Si, Al(i), T_d configuration in charge state +2
functional: r2SCAN
Al–Si separation averaged over 4 neighbours of the defect's aluminum atom (64-site supercell, single-k-point sampling): 2.474 Å
net integrated spin magnetization: 1 μ_B